Simulation summary

- elementary step CH2CHO* + * → CHCHO* + H* on W(110): optB88-vdW//rev-vdW-DF2 (remark: not checked against measurements) reaction energy (each species adsorbed separately) -0.47 eV
- an isolated pair of neutral Pd and Ag atoms, lowest electronic state found, classical scattering by the repulsive part of the potential, by centre-of-mass energy: scalar-relativistic LDA (remark: not checked against measurements) momentum-transfer cross section (at 100 eV) 5.04 Å², momentum-transfer cross section (at 300 eV) 3.26 Å², momentum-transfer cross section (at 1000 eV) 1.85 Å², momentum-transfer cross section (at 3000 eV) 1.02 Å²
- ZrO2 with the monoclinic P21/c structure and 6.25% cationic substitution by Ce, clamped to the polar phase's (111) plane at +3% biaxial strain, in its own lowest orientation, one quasi-random Zr30Ce2O64 cell: r²SCAN (remark: not checked against measurements) energy relative to the polar Pca21 film -39.5 meV per formula unit
- reaction Ru(C6H6)(chd)* → Ru(C6H6)* + chd* on Ru(0001) precovered with 7.5 H per nm², 1.59 nm² cell, chd: 1,3-cyclohexadiene: rev-vdW-DF2 (remark: this method missed its lab check on clean surfaces' barriers; only an estimate, as no saddle converged) activation barrier from the adsorbed reactant 3.44 eV, energy of the transition state relative to the gas-phase reactant 1.83 eV
- conversion of adsorbed CH3CH and adsorbed oxygen into adsorbed CH2CH and adsorbed OH on Ir(111): rev-vdW-DF2 (remark: not checked against measurements) reaction energy (each species adsorbed separately) -0.06 eV
- tantalum rhodium telluride (TaRhTe4) [Pmn2_1], r2SCAN structure, axes a < b < c: PBEsol + Boltzmann transport with a constant mean free path (remark: the same calculation in r2SCAN missed its lab check; without dispersion, so weakly bound layers or chains may lie too far apart; so anisotropic that a polycrystal's value can lie far from the mean) apparent carrier density from the size of the mean Hall coefficient at 295 K 0.200 ×10²² cm⁻³, Hall mobility at 295 K per nm of mean free path 2.15 cm²/(V s)
- thermal ALD of Mo on Mo(321) from Mo(N(CH3)2)4, then O2, then H2, doses: 10 Pa for 2 s then 100 Pa for 10 s then 100 Pa for 10 s, with 5 s purges: a mean-field microkinetic model on r²SCAN+rVV10//rev-vdW-DF2 (worse than guessing on published processes) (remark: this model missed its lab check; every site acts as a step edge in the model; the model has no sink for the precursor's carbon, so any that stays limits growth; no sign that the precursor is stable; saturation is unsure, as dense layers rebuild the surface) highest temperature of the ALD window (scanned from 50 to 400 °C) 400 °C
- clean Si(001)-2×1, band of the symmetric Si-H stretch of SiH2 bonded to C and Ge (one mode per cell) at the reacting site after the step SiH3CH3(g) → SiH2CH3* + H* (at neighbouring atoms of two dimers in one row (bare Ge and bare Ge)), 2.4 nm² cell: rev-vdW-DF2 (remark: the product may have lower forms) harmonic wavenumber 2129 cm-1
- Ta [Im-3m], under a constant hydrostatic tension of 2 GPa, in tension along [100], other stresses relaxed, stress and strain counted from the hydrostatic state: RPBE true tensile stress (at 1% tensile strain) 1.20 GPa, true tensile stress (at 2.5% tensile strain) 3.03 GPa, true tensile stress (at 5% tensile strain) 5.86 GPa, true tensile stress (at 7.5% tensile strain) 7.92 GPa, true tensile stress (at 10% tensile strain) 9.66 GPa, true tensile stress (at 12.5% tensile strain) 11.1 GPa
- surface step SiO(ads) → O(ads) + Si(ads) on NiSi2(111) with Si termination: optB88-vdW//rev-vdW-DF2 (remark: not checked against measurements) reaction energy (each species adsorbed separately) 0.99 eV
- germanium-alloyed rutile TiO2 containing 1 Ge in place of Ti per 8 formula units, (101) film clamped to the lattice of MoO2, space group P1: r²SCAN+rVV10 (remark: not checked against measurements) share of O in the valence band edge 0.95, share of Ti in the valence band edge 0.05, share of Ti in the conduction band edge 0.93, share of O in the conduction band edge 0.05
- gas-phase ion-pair formation e⁻ + AlMe(OMe) → AlMe⁺ + OCH3⁻ + e⁻: ωB97M-V//ωB97X-D3(BJ) (remark: not checked against measurements) thermochemical threshold energy at 0 K 9.46 eV